CsSmZnTe3 (Cmcm)
functional: r²SCAN and r²SCAN+rVV10
electronic permittivity: 6.15
ionic permittivity: 5.75
refractive index: 2.48
birefringence: 0.428
reflectance below the gap: 0.181
electronic polarisability: 32.9 Å³ per formula unit

Ag2HfF6 (P-62m)
functional: r2SCAN meta-GGA
electronic permittivity: 2.99
ionic permittivity: 6.41
refractive index: 1.73
birefringence: 0.011
reflectance below the gap: 0.072
electronic polarisability: 10.6 Å³ per formula unit

IrTe6I3 (R-3c)
functional: r²SCAN and r²SCAN+rVV10
electronic permittivity: 12.4
ionic permittivity: 12.1
refractive index: 3.51
birefringence: 0.972
reflectance below the gap: 0.310
electronic polarisability: 65.0 Å³ per formula unit

Cu3ScS3 (R-3)
functional: HSE06 hybrid DFT
electronic permittivity: 8.43
refractive index: 2.90
birefringence: 0.192
reflectance below the gap: 0.238
electronic polarisability: 19.3 Å³ per formula unit

Hf2Ni2AlSb (I-42d)
functional: r2SCAN meta-GGA
electronic permittivity: 19.3
ionic permittivity: 5.38
refractive index: 4.39
birefringence: 0.019
reflectance below the gap: 0.395
electronic polarisability: 22.0 Å³ per formula unit

BaNd2O4 (Pnma)
functional: HSE06 hybrid DFT
electronic permittivity: 3.97
refractive index: 1.99
birefringence: 0.041
reflectance below the gap: 0.110
electronic polarisability: 14.3 Å³ per formula unit

barium holmium tantalate (Ba2HoTaO6) (Fm-3m)
functional: HSE06 hybrid DFT
electronic permittivity: 4.07
refractive index: 2.02
birefringence: 0.000
reflectance below the gap: 0.114
electronic polarisability: 18.1 Å³ per formula unit

SrCa8Sb6 (R-3)
functional: r²SCAN and r²SCAN+rVV10
electronic permittivity: 7.50
ionic permittivity: 6.28
refractive index: 2.74
birefringence: 0.112
reflectance below the gap: 0.216
electronic polarisability: 84.1 Å³ per formula unit

lutetium carbodiimide (Lu2(CN2)3) (R-3c)
functional: r2SCAN meta-GGA
electronic permittivity: 3.63
ionic permittivity: 4.75
refractive index: 1.91
birefringence: 0.556
reflectance below the gap: 0.097
electronic polarisability: 18.6 Å³ per formula unit

MnAl2SeS3 (P1)
functional: r²SCAN and HSE06
electronic permittivity: 4.69
ionic permittivity: 2.54
refractive index: 2.17
birefringence: 0.019
reflectance below the gap: 0.136
electronic polarisability: 20.8 Å³ per formula unit

barite-type europium(II) sulfate
functional: r²SCAN and HSE06
remark: has imaginary modes
electronic permittivity: 2.86
refractive index: 1.69
birefringence: 0.017
reflectance below the gap: 0.066
electronic polarisability: 7.03 Å³ per formula unit
highest polar longitudinal frequency: 1258 cm-1
observed: refractive index = 1.67 (BaSO4 type, single crystal, at 589 nm, greatest principal value)

InAl4Sb5 (Imm2)
functional: r²SCAN and r²SCAN+rVV10
electronic permittivity: 10.8
ionic permittivity: 1.47
refractive index: 3.29
birefringence: 0.010
reflectance below the gap: 0.285
electronic polarisability: 55.2 Å³ per formula unit

Ca2LaTaO6 (Pc)
functional: r2SCAN meta-GGA
electronic permittivity: 4.11
ionic permittivity: 24.2
refractive index: 2.03
birefringence: 0.041
reflectance below the gap: 0.115
electronic polarisability: 16.6 Å³ per formula unit

Wadsley–Roth Nb9VO25
functional: r2SCAN meta-GGA
remark: has imaginary modes
electronic permittivity: 5.30
refractive index: 2.30
birefringence: 0.030
reflectance below the gap: 0.156
electronic polarisability: 66.9 Å³ per formula unit
highest polar longitudinal frequency: 1004 cm-1

ScNb3(PO4)6 (R3)
functional: HSE06 hybrid DFT
electronic permittivity: 3.07
refractive index: 1.75
birefringence: 0.034
reflectance below the gap: 0.075
electronic polarisability: 47.7 Å³ per formula unit

Ag2MnSnS4 (I-4)
functional: r²SCAN and HSE06
electronic permittivity: 5.82
ionic permittivity: 2.70
refractive index: 2.41
birefringence: 0.016
reflectance below the gap: 0.171
electronic polarisability: 27.8 Å³ per formula unit

indium niobate (InNbO4) (C2/m)
functional: HSE06 hybrid DFT
electronic permittivity: 3.92
refractive index: 1.98
birefringence: 0.120
reflectance below the gap: 0.108
electronic polarisability: 10.1 Å³ per formula unit

K3NiO2 (P42/mnm)
functional: HSE06 hybrid DFT
electronic permittivity: 3.02
refractive index: 1.74
birefringence: 0.043
reflectance below the gap: 0.073
electronic polarisability: 12.1 Å³ per formula unit

NiTa2Te2O10 (P-1)
functional: r²SCAN+U and HSE06
electronic permittivity: 4.59
ionic permittivity: 17.3
refractive index: 2.14
birefringence: 0.197
reflectance below the gap: 0.132
electronic polarisability: 24.5 Å³ per formula unit

BiSe2 (C2/m)
functional: r²SCAN and r²SCAN+rVV10
electronic permittivity: 15.8
ionic permittivity: 37.9
refractive index: 3.97
birefringence: 0.557
reflectance below the gap: 0.358
electronic polarisability: 17.0 Å³ per formula unit

BaCaMgP2 (Cmc21)
functional: HSE06 hybrid DFT
electronic permittivity: 7.23
refractive index: 2.69
birefringence: 0.030
reflectance below the gap: 0.210
electronic polarisability: 21.1 Å³ per formula unit

CaMg(TeO3)2 (C2/c)
functional: r2SCAN meta-GGA
electronic permittivity: 3.25
ionic permittivity: 5.42
refractive index: 1.80
birefringence: 0.089
reflectance below the gap: 0.082
electronic polarisability: 16.9 Å³ per formula unit

barium hydroxystannate (BaSn(OH)6) (P21/c)
functional: r2SCAN meta-GGA
electronic permittivity: 2.81
ionic permittivity: 6.26
refractive index: 1.68
birefringence: 0.016
reflectance below the gap: 0.064
electronic polarisability: 13.0 Å³ per formula unit

SrMg2WN4 (Pmn21)
functional: r2SCAN meta-GGA
electronic permittivity: 4.71
ionic permittivity: 5.19
refractive index: 2.17
birefringence: 0.037
reflectance below the gap: 0.136
electronic polarisability: 15.5 Å³ per formula unit

Na2Er2B2TeO10 (P21/c)
functional: HSE06 hybrid DFT
electronic permittivity: 3.05
refractive index: 1.75
birefringence: 0.022
reflectance below the gap: 0.074
electronic polarisability: 19.5 Å³ per formula unit

Zr2Pd2AlSb (I-42d)
functional: r2SCAN meta-GGA
electronic permittivity: 19.0
ionic permittivity: 4.23
refractive index: 4.36
birefringence: 0.021
reflectance below the gap: 0.393
electronic polarisability: 25.3 Å³ per formula unit

YAgS2 (P-421m)
functional: HSE06 hybrid DFT
electronic permittivity: 6.41
refractive index: 2.53
birefringence: 0.126
reflectance below the gap: 0.188
electronic polarisability: 13.5 Å³ per formula unit

Ba2SrO3 (P-3m1)
functional: HSE06 hybrid DFT
electronic permittivity: 3.60
refractive index: 1.90
birefringence: 0.000
reflectance below the gap: 0.096
electronic polarisability: 13.2 Å³ per formula unit

spinel Lu2CdSe4
functional: r²SCAN and r²SCAN+rVV10
electronic permittivity: 6.52
ionic permittivity: 6.69
refractive index: 2.55
birefringence: 0.000
reflectance below the gap: 0.191
electronic polarisability: 29.4 Å³ per formula unit

CuCo4AlSe8 (F-43m)
functional: HSE06 hybrid DFT
electronic permittivity: 11.5
refractive index: 3.39
birefringence: 0.000
reflectance below the gap: 0.297
electronic polarisability: 47.5 Å³ per formula unit

MnFe(PO4)2 (Pmc21)
functional: r²SCAN+U and HSE06
electronic permittivity: 3.59
ionic permittivity: 6.22
refractive index: 1.89
birefringence: 0.104
reflectance below the gap: 0.096
electronic polarisability: 15.1 Å³ per formula unit

Cs2CaF4 (I4/mmm)
functional: r2SCAN meta-GGA
electronic permittivity: 2.24
ionic permittivity: 6.08
refractive index: 1.50
birefringence: 0.005
reflectance below the gap: 0.039
electronic polarisability: 10.4 Å³ per formula unit